r²SCAN+rVV10 run on homoepitaxial Mo adatom on Mo(110) under 1.5% biaxial tensile strain finished: distance to the nearest Mo atom (at its lowest site) = 2.39 Å, height above the clean surface's outermost atom (at its lowest site) = 1.78 Å, Bader charge (at its lowest site) = -0.13 e, magnitude of its Hirshfeld spin moment (at its lowest site) = 0.00 μB